When an isolated pair of neutral In and Sb atoms (lowest electronic state found, classical scattering by the repulsive part of the potential, by centre-of-mass energy) is calculated with scalar-relativistic Hartree-Fock (remark: not checked against measurements), the diffusion cross-section Q⁽¹⁾ at E = 100 eV is 5.52 Å², the diffusion cross-section Q⁽¹⁾ at E = 300 eV is 3.62 Å², the diffusion cross-section Q⁽¹⁾ at E = 1000 eV is 2.06 Å² and the diffusion cross-section Q⁽¹⁾ at E = 3000 eV is 1.11 Å².

When the intermediate in the aqueous cleavage of the In-As bond of In(OH)2(H2O)-AsH2 (a cluster model of InAs) by OH⁻ (3 further explicit waters, etchant at 1 mol/L, hydrolysis; at this point: with the bond broken and no new group other than water on the metal) is calculated with ωB97M-V/SMD//B3LYP-D4, the WBI of the In–As bond to the leaving group is 0.06, the intrinsic atomic orbital (IAO) charge on the In center is 1.56 e and the partial charge on the leaving arsenic from intrinsic atomic orbital analysis is -0.65 e.

When polar orthorhombic (Pca21) ZrO2 with Ti on 6.25% of the cation sites ((111) film at +2% biaxial strain, one quasi-random Zr30Ti2O64 cell) is calculated with DFT-LDA (remark: not checked against measurements), the mean static dielectric constant at fixed strain is 29.9, the static dielectric constant perpendicular to the film plane at constant strain is 28.7, the direction-averaged optical permittivity is 5.60, the static dielectric tensor component ε_11 at fixed strain, with 1 along the long axis a is 24.0, the static dielectric constant along b at fixed strain is 32.6 and the low-frequency dielectric constant along [001], the polar axis, at constant strain is 33.1.

We ran RPBE//r2SCAN+rVV10 on the etch step (*Si)(*SiH)SiF2 + F(g) → (*SiH)SiF3 + *Si• (F• breaking the Si-Si back bond; once the site has reacted with 1 HF) on Si(110):H with one H per top Si (cell area 1.25 nm²) (remark: not checked against measurements) and found that its E(product) − E(separated reactants) is -4.56 eV.

When an O atom (bonded to 1 In, 1 Ga and 1 Zn; 3.92 Å from the defect) at an O vacancy (charge 0; the missing O was bonded to 2 In, 1 Ga and 1 Zn; nearest metals In at 1.7 Å, Zn at 1.9 Å, In at 2.5 Å, Ga at 2.6 Å and Zn at 3.5 Å) in amorphous mixed oxide of indium, gallium and zinc in the atomic proportions 4:2:3 is calculated with r2SCAN meta-GGA (remark: not checked against measurements; a learned potential made the glass; it may ionize in a larger cell; with the core hole its sign may differ), the initial-state O 1s core-level binding energy shift relative to the O average in the defect-free film is -0.07 eV and the O 1s BE shift (initial state only, same atom, defective minus pristine) is -0.02 eV.

When the gas-phase dissociation SiH(OEt)2 → Si(OEt)2 + H is calculated with ωB97M-V//ωB97X-D3(BJ) (remark: not checked against measurements), the bond dissociation energy at 0 K is 1.56 eV.

When a Zn atom (neighbours O at 1.89, 1.92 and 1.97 Å; nearest metal Zn at 2.69 Å; 2.05 Å from the defect) at an O vacancy holding one H (charge 0; as H on metal; the missing O was bonded to 2 In and 2 Zn; nearest metals In at 1.9 Å, Zn at 2.0 Å, Zn at 2.2 Å, In at 2.7 Å and Zn at 3.5 Å) in amorphous mixed oxide of indium, gallium and zinc in the atomic proportions 1:1:2 is calculated with r2SCAN meta-GGA (remark: not checked against measurements; a learned potential made the glass; the isotropic part lacks core polarization; this form is never the stable one in HSE06), the isotropic part of the ⁶⁷Zn hyperfine interaction is -11.6 MHz, the principal ⁶⁷Zn HFCC (smallest in magnitude) is -5.2 MHz, the intermediate-magnitude ⁶⁷Zn A-tensor principal component is -13.2 MHz and the ⁶⁷Zn HFC tensor principal value of greatest magnitude is -16.3 MHz.

We ran r2SCAN+rVV10 on diffusion of the Sc self-interstitial along the coincidence interface of Al3Sc(111) with two sheets of graphene (3:16 surface unit cell match, twist angle 30°, graphene strain 1.8% and 1.8%) (remark: the same calculation in r2SCAN missed its lab check; an idealized interface) and found that its migration barrier E_m, [10-1] direction is 0.93 eV and its migration barrier E_m, [-12-1] direction is 0.93 eV.

When an ordered monolayer of the carboxylic acid C9H18O2 (R-COOH → RCOO* + ½ H2, R = octyl) on clean Ta(110) (4.35 molecules per square nanometre, with 1 in the computational cell) is calculated with rev-vdW-DF2 (remark: this kind of calculation missed its lab check; such tilts were far too large; a carboxylate has bent over, and binds through its carbon too), the cant angle of the chains from the surface normal is 39 °.

We ran ωB97M-V//r2SCAN+rVV10 on the etch reaction LaCl3(s) + 3 Hacac(g) → La(acac)3(g) + 3 HCl(g) of bulk LaCl3 (P63/m) (remark: only r2SCAN+rVV10 has a lab check's verdict) and found that its energy change of the overall reaction per etched atom is 2.67 eV.

When a Zn atom (neighbours O at 1.94, 2.00, 2.03 and 2.09 Å; H at 1.72 Å; nearest metal Zn at 2.85 Å; 1.72 Å from the defect) at interstitial H (charge 0; as H on metal; nearest metals Zn at 1.7 Å, In at 2.1 Å, In at 2.7 Å, In at 3.1 Å and Ga at 3.3 Å) in amorphous InGaZnO4 is calculated with LAK on r2SCAN geometries (remark: a learned potential made the glass; the structure isn't a minimum in HSE06; this form is never the stable one in HSE06), the s contribution to the local spin moment in the PAW sphere is -0.008 electrons, the p-orbital spin population in the atom's PAW sphere is -0.005 electrons and the d-orbital spin population in the atom's PAW sphere is 0.080 electrons.

We ran PBE0-D3(BJ)//ωB97X-D3(BJ) on the reaction TiCl3Br(g) → TiCl2Br(g) + Cl(g) (remark: not checked against measurements) and found that its bond dissociation energy at 0 K is 3.80 eV.